First-principles data

Task: estimate the DFT-r2SCAN result for BTGS (Ba$_3$Ga$_3$TaSi$_2$O$_{14}$) (P321, no. 150).
Answer: max. principal κ$_L$ (300 K, BTE, r2SCAN) 3.79 W m⁻¹ K⁻¹

Q: What does DFT-r2SCAN give for La4Bi2O9 (P1)?
A: The max. principal κ$_L$ (300 K, BTE, r2SCAN) is 1.59 W m⁻¹ K⁻¹.

Q: What does r2SCAN+rVV10 give for IrSnCuS$_4$ (Imma, no. 74)?
A: The max. principal κ$_L$ (300 K, BTE, r2SCAN) is 10.67 W m⁻¹ K⁻¹.

Task: estimate the DFT-r2SCAN result for lithium metagermanate (Li$_2$GeO$_3$) (Cmc2$_1$, no. 36).
Answer: max. principal κ$_L$ (300 K, BTE, r2SCAN) 17.14 W m⁻¹ K⁻¹

Task: estimate the DFT-r2SCAN result for TiCd$_2$O$_4$ (P4$_3$22, no. 95).
Answer: max. principal κ$_L$ (300 K, BTE, r2SCAN) 3.69 W m⁻¹ K⁻¹

Task: estimate the DFT-r2SCAN result for cadmium oxide (CdO) (P6$_3$/mmc, no. 194).
Answer: max. principal κ$_L$ (300 K, BTE, r2SCAN) 21.07 W m⁻¹ K⁻¹

Task: estimate the r2SCAN+rVV10 result for BiAlCdTe (R3m, no. 160).
Answer: max. principal κ$_L$ (300 K, BTE, r2SCAN) 6.50 W m⁻¹ K⁻¹ and κ$_L$ enhancement of the isotopically pure crystal over natural abundance at 300 K in r2SCAN with van der Waals interactions 1.2 %

Task: estimate the DFT-r2SCAN result for SrZn2O3 (Immm).
Answer: max. principal κ$_L$ (300 K, BTE, r2SCAN) 5.01 W m⁻¹ K⁻¹

Task: estimate the DFT-r2SCAN result for Mg3In2Se6 (R3).
Answer: max. principal κ$_L$ (300 K, BTE, r2SCAN) 4.20 W m⁻¹ K⁻¹

Task: estimate the DFT-r2SCAN result for Bi$_2$CaSe$_4$ (Pnma, no. 62) (temperature: 300).
Answer: max. principal κ$_L$ (300 K, BTE, r2SCAN) 0.91 W m⁻¹ K⁻¹, isotopically pure average lattice thermal conductivity at 300 K (r2SCAN, BTE) 0.65 W m⁻¹ K⁻¹, τ$_{4ph}$⁻¹/τ$_{tot}$⁻¹ for heat-carrying modes (r2SCAN-BTE, T = 300 K) 9.3 %, thermal-conductivity-weighted median phonon mean free path at 300 K from r2SCAN BTE calculations 5.4 nm, a-axis lattice thermal conductivity at 300 K (r2SCAN, phonon BTE) 0.51 W m⁻¹ K⁻¹ and κ$_L$ along b at 300 K (r2SCAN, phonon BTE) 0.91 W m⁻¹ K⁻¹

Q: What does DFT-r2SCAN give for high-pressure orthorhombic iron tetraphosphide?
A: The max. principal κ$_L$ (300 K, BTE, r2SCAN) is 40.28 W m⁻¹ K⁻¹.

Q: What does DFT-r2SCAN give for Ga$_3$CuP$_2$Se$_2$ (Fmm2, no. 42) (temperature: 300)?
A: The max. principal κ$_L$ (300 K, BTE, r2SCAN) is 15.23 W m⁻¹ K⁻¹, the isotopically pure average lattice thermal conductivity at 300 K (r2SCAN, BTE) is 13.72 W m⁻¹ K⁻¹, the τ$_{4ph}$⁻¹/τ$_{tot}$⁻¹ for heat-carrying modes (r2SCAN-BTE, T = 300 K) is 9.0 %, the thermal-conductivity-weighted median phonon mean free path at 300 K from r2SCAN BTE calculations is 144.0 nm, the a-axis lattice thermal conductivity at 300 K (r2SCAN, phonon BTE) is 15.23 W m⁻¹ K⁻¹ and the κ$_L$ along b at 300 K (r2SCAN, phonon BTE) is 13.30 W m⁻¹ K⁻¹.

Task: estimate the DFT-r2SCAN result for BeB$_2$C$_2$ (Pmmn, no. 59).
Answer: max. principal κ$_L$ (300 K, BTE, r2SCAN) 164.20 W m⁻¹ K⁻¹

Q: What does r2SCAN+rVV10 give for ZnAs (Pbca)?
A: The max. principal κ$_L$ (300 K, BTE, r2SCAN) is 3.77 W m⁻¹ K⁻¹.

Q: What does DFT-r2SCAN give for sodium tetrasulfide (NaS$_2$) (I$\bar{4}$2d, no. 122)?
A: The max. principal κ$_L$ (300 K, BTE, r2SCAN) is 0.69 W m⁻¹ K⁻¹.

Task: estimate the r2SCAN+rVV10 result for Zn2SnO4 (P4122) (temperature: 300).
Answer: max. principal κ$_L$ (300 K, BTE, r2SCAN) 10.44 W m⁻¹ K⁻¹, isotopically pure average lattice thermal conductivity at 300 K (r2SCAN, BTE) 10.48 W m⁻¹ K⁻¹, τ$_{4ph}$⁻¹/τ$_{tot}$⁻¹ for heat-carrying modes (r2SCAN-BTE, T = 300 K) 6.3 %, thermal-conductivity-weighted median phonon mean free path at 300 K from r2SCAN BTE calculations 187.9 nm, a-axis lattice thermal conductivity at 300 K (r2SCAN, phonon BTE) 10.29 W m⁻¹ K⁻¹ and κ$_L$ along b at 300 K (r2SCAN, phonon BTE) 10.29 W m⁻¹ K⁻¹

Q: What does DFT-r2SCAN give for MgBe2Se3 (Cmc21) (temperature: 300)?
A: The max. principal κ$_L$ (300 K, BTE, r2SCAN) is 21.14 W m⁻¹ K⁻¹, the isotopically pure average lattice thermal conductivity at 300 K (r2SCAN, BTE) is 22.48 W m⁻¹ K⁻¹, the τ$_{4ph}$⁻¹/τ$_{tot}$⁻¹ for heat-carrying modes (r2SCAN-BTE, T = 300 K) is 6.8 %, the thermal-conductivity-weighted median phonon mean free path at 300 K from r2SCAN BTE calculations is 188.2 nm, the a-axis lattice thermal conductivity at 300 K (r2SCAN, phonon BTE) is 18.37 W m⁻¹ K⁻¹ and the κ$_L$ along b at 300 K (r2SCAN, phonon BTE) is 20.97 W m⁻¹ K⁻¹.

Q: What does r2SCAN+rVV10 give for ordered MgTe$_{0.75}$Se$_{0.25}$ (P$\bar{4}$3m, no. 215) (temperature: 300)?
A: The max. principal κ$_L$ (300 K, BTE, r2SCAN) is 11.03 W m⁻¹ K⁻¹, the isotopically pure average lattice thermal conductivity at 300 K (r2SCAN, BTE) is 11.54 W m⁻¹ K⁻¹, the τ$_{4ph}$⁻¹/τ$_{tot}$⁻¹ for heat-carrying modes (r2SCAN-BTE, T = 300 K) is 16.8 %, the thermal-conductivity-weighted median phonon mean free path at 300 K from r2SCAN BTE calculations is 125.4 nm, the a-axis lattice thermal conductivity at 300 K (r2SCAN, phonon BTE) is 11.03 W m⁻¹ K⁻¹ and the κ$_L$ along b at 300 K (r2SCAN, phonon BTE) is 11.03 W m⁻¹ K⁻¹.

Q: What does DFT-r2SCAN give for Ti$_2$SrBa$_2$O$_7$ (Fmm2, no. 42) (temperature: 300)?
A: The max. principal κ$_L$ (300 K, BTE, r2SCAN) is 4.94 W m⁻¹ K⁻¹, the isotopically pure average lattice thermal conductivity at 300 K (r2SCAN, BTE) is 3.99 W m⁻¹ K⁻¹, the τ$_{4ph}$⁻¹/τ$_{tot}$⁻¹ for heat-carrying modes (r2SCAN-BTE, T = 300 K) is 7.3 %, the thermal-conductivity-weighted median phonon mean free path at 300 K from r2SCAN BTE calculations is 10.5 nm, the a-axis lattice thermal conductivity at 300 K (r2SCAN, phonon BTE) is 4.94 W m⁻¹ K⁻¹ and the κ$_L$ along b at 300 K (r2SCAN, phonon BTE) is 2.26 W m⁻¹ K⁻¹.

Q: What does DFT-r2SCAN give for ZnCdMg$_2$O$_4$ (I$\bar{4}$2m, no. 121)?
A: The max. principal κ$_L$ (300 K, BTE, r2SCAN) is 25.45 W m⁻¹ K⁻¹.

Q: What does DFT-r2SCAN give for LaPN$_2$ (C2/c, no. 15)?
A: The max. principal κ$_L$ (300 K, BTE, r2SCAN) is 6.20 W m⁻¹ K⁻¹.

Task: estimate the r2SCAN+rVV10 result for layered monoclinic germanium disulfide.
Answer: max. principal κ$_L$ (300 K, BTE, r2SCAN) 1.69 W m⁻¹ K⁻¹

Task: estimate the DFT-r2SCAN result for Cr$_2$Ga$_4$O$_9$ (P$\bar{3}$c1, no. 165) (temperature: 300) (remark: without scattering by spins).
Answer: max. principal κ$_L$ (300 K, BTE, r2SCAN) 14.27 W m⁻¹ K⁻¹, isotopically pure average lattice thermal conductivity at 300 K (r2SCAN, BTE) 13.68 W m⁻¹ K⁻¹, a-axis lattice thermal conductivity at 300 K (r2SCAN, phonon BTE) 13.12 W m⁻¹ K⁻¹, κ$_L$ along b at 300 K (r2SCAN, phonon BTE) 13.12 W m⁻¹ K⁻¹ and c-axis κ$_{lat}$ at 300 K from first-principles Boltzmann transport (r²SCAN) 14.27 W m⁻¹ K⁻¹

Q: What does DFT-r2SCAN give for orthorhombic beryllium silicon nitride (Pna2$_1$, no. 33)?
A: The max. principal κ$_L$ (300 K, BTE, r2SCAN) is 146.84 W m⁻¹ K⁻¹.